Calculated properties

With MACE-MPA-0 (machine-learned potential), we obtain for TaNiAl in P-6m2, no. 187 a ΔE<sub>f</sub> of -0.31 eV atom⁻¹.